Computed values

bixbyite diindium trioxide (space group Ia-3, #206), Li_In, charge -1, spin 1/2, on the In site with 6 O at a mean 2.19 Å, about C1 symmetry, nucleus: In with 6 O at 2.13 to 2.26 Å, 2.26 Å from the atom with the most spin / DFT-HSE06 (remark: this charge is never the stable one) / CQ(¹¹⁵In): 179 MHz / nuclear quadrupole coupling asymmetry η: 0.82 / site spin magnetisation (Voronoi-cell integration): -0.006 electrons / integrated s spin density inside the atomic PAW sphere: -0.003 electrons / l = 1 component of the spin population in the atom's PAW sphere: -0.005 electrons / d-projected spin magnetization within the atom's PAW sphere: -0.001 electrons